formula & symmetry & system & theory & mean atomic volume [Å^3/atom] \\
\hline
trigonal Cd2S2TeZn & No. 156 & - & PBEsol & 25.8 \\
trigonal C8Hf3Si5 & No. 156 & - & PET-MAD-S 1.6 (machine-learned potential) & 12.4 \\
SrCa3Pt & Pm-3m & - & PBEsol & 35.9 \\
orthorhombic Al3Pt5 & No. 65 & - & PET-OMat-S (machine-learned potential) & 14.8 \\
tetragonal CaCu2GeTe4 & No. 121 & biaxial ε∥ = -2.4%, (100) plane & r2SCAN+D3(BJ)-ATM+SOC & 29.4 \\
trigonal Pb3SeTe2 & No. 164 & - & GFN1-xTB (tight binding) & 28.6 \\
rhombohedral Sb2Zr3 & No. 166 & - & PBEsol & 24.0 \\
hexagonal AsRhSr & No. 194 & - & GAM & 24.2 \\
tetragonal Cu4Mg3Y & No. 123 & - & OFR2 & 16.5 \\
hexagonal CN2O2Y2 & No. 194 & - & PBEsol & 13.7 \\
GaAuBi2 & R3m & - & r2SCAN & 32.1 \\
orthorhombic AlRuTi2 & No. 71 & - & HSE06 & 15.1 \\